First-principles data

Mg₂Al₂Se₃S₂ (space group P3̄m1)
functional: r2SCAN+rVV10
mean Mg on-site force constant: 81 N/m
mean Al on-site force constant: 188 N/m
mean Se on-site force constant: 120 N/m
mean S on-site force constant: 143 N/m

Lu2Cu(SO4)2(TeO3)2 (space group P-1)
functional: r2SCAN
per-axis rms displacement of Lu atoms from equilibrium at 298 K: 0.088 Å
per-axis rms displacement of Cu atoms from equilibrium at 298 K: 0.098 Å
per-axis rms displacement of Te atoms from equilibrium at 298 K: 0.093 Å
per-axis rms displacement of S atoms from equilibrium at 298 K: 0.091 Å
per-axis rms displacement of O atoms from equilibrium at 298 K: 0.116 Å

AgGeSiP3 (space group Cm)
functional: r2SCAN + SOC
remark: The undoped crystal's own electrons and holes change the coefficient by 10 μV/K or more up to 10²⁰ per cm³ at 300 K, up to 10²⁰ at 600 K and up to 10²⁰ at 900 K, and the second set's often at heavier doping and lower temperature too. Those values, of which some even have their sign reversed, hang on the overlap, and on giving electrons and holes the same relaxation time. r2SCAN can close a real gap. HSE06 gives these bands a gap of 0.31 eV
σ/τ (undoped, best-conducting axis, 300 K): 11 ×10¹⁸ per Ω m s
σ/τ (undoped, best-conducting axis, 600 K): 22 ×10¹⁸ per Ω m s
σ/τ (undoped, best-conducting axis, 900 K): 38 ×10¹⁸ per Ω m s
σ2/τ (undoped, 300 K): 2.8 ×10¹⁸ per Ω m s
σ2/τ (undoped, 600 K): 4.3 ×10¹⁸ per Ω m s
σ2/τ (undoped, 900 K): 5.9 ×10¹⁸ per Ω m s

Cu₂HfTeSeS (space group C2/m)
functional: r2SCAN
Cu phonon band center: 131 cm^-1
Hf phonon band center: 118 cm^-1
Te phonon band center: 124 cm^-1
Se phonon band center: 161 cm^-1
S phonon band center: 261 cm^-1

InSnVF₆ (space group P1)
functional: HSE06
optical permittivity ε_opt: 3.22
refraction index: 1.79
refractive index anisotropy (Δn): 0.109
below-gap reflectance: 0.081
αel: 14.3 Å³ per formula unit

Cu₂HgSiSe₃S (space group Cm)
functional: r2SCAN + SOC
remark: The undoped crystal's own electrons and holes change the coefficient by 10 μV/K or more up to 10¹⁹ per cm³ at 600 K and up to 10²⁰ at 900 K, and the second set's often at heavier doping and lower temperature too. Those values, of which some even have their sign reversed, hang on the gap, and on giving electrons and holes the same relaxation time. r2SCAN usually makes a gap too narrow. HSE06 gives these bands a gap of 1.05 eV
σ/τ (undoped, best-conducting axis, 300 K): 0.0019 ×10¹⁸ per Ω m s
σ/τ (undoped, best-conducting axis, 600 K): 0.17 ×10¹⁸ per Ω m s
σ/τ (undoped, best-conducting axis, 900 K): 1.0 ×10¹⁸ per Ω m s
σ2/τ (undoped, 300 K): 0.0018 ×10¹⁸ per Ω m s
σ2/τ (undoped, 600 K): 0.16 ×10¹⁸ per Ω m s
σ2/τ (undoped, 900 K): 0.91 ×10¹⁸ per Ω m s

La₆FeGe₂S₁₄ (space group P3)
functional: r2SCAN
shortest Ge–S bond length: 2.18 Å
shortest Fe–S bond length: 2.58 Å
shortest La–S bond length: 2.85 Å

Na₂ZrSe₃ (space group C2/m), T/K = 300
functional: r2SCAN
κph: 1.4 W/m·K
lattice thermal conductivity κl in the absence of isotopic disorder: 1.4 W/m·K
lattice contribution to the thermal conductivity with 100 nm grains: 1.2 W/m·K
lattice thermal diffusivity αL: 0.85 mm²/s
isochoric heat capacity per unit volume: 1.66 MJ/(m³ K)
heat-capacity-weighted anharmonic phonon linewidth as a percentage of frequency: 3.8